Within PBEsol, CHfSiTa (space group #160) (lattice parameters set to HfWCSi values) is found to have a density of states within about 0.2 eV of the Fermi energy of 0.702 states/eV per atom and an average Fermi velocity of 3.576 10⁵ m/s. CoPtNi2 (space group P2/m) was studied in LDA, where its density of states within about 0.2 eV of the Fermi energy equals 1.417 states/eV per atom, its average Fermi velocity equals 2.466 10⁵ m/s, its spin polarisation near the Fermi level equals -71.97 % and its maximum site-projected spin moment equals 1.814 μB. CNbOW (space group #51) (lattice parameters set to NbWCN values) was studied in SCAN, where its density of states within about 0.2 eV of the Fermi energy equals 0.447 states/eV per atom. Within PBE, MnP-type palladium monogermanide (-2.25% axial strain along [001] at fixed cross-section) (remark: doubtful: the k-mesh, or the interpolation on it, may be too coarse) is found to have a density of states within about 0.2 eV of the Fermi energy of 0.242 states/eV per atom.